| Compound | Symmetry | Method | Powder SHG coefficient [pm/V] | Largest nonlinear optical coefficient d with fundamental and second harmonic polarised in the same direction [pm/V] | Miller δ [pm/V] |
|---|---|---|---|---|---|
| BiAgY4S8 | R3m | r2SCAN | 7.17 | 10.8 | 0.058 |
| TiLaO2N | I212121 | r2SCAN | 7.75 | 10.6 | 0.026 |